{"compound": "monoclinic SnGeSi₁₀", "space_group": "Pm", "method": "optB88-vdW", "remark": "doubtful: it includes the strain energy of another functional's geometry", "ΔH_mix relative to GeSi₅ (P21/m) and SnSi₅ (P21/m) [meV atom⁻¹]": 5.027}